Q: What does HISS give for Mg2PdNi (P4/mmm)?
A: The lowest ω_opt(Γ) (< 0 if imaginary) is 124.8 cm-1.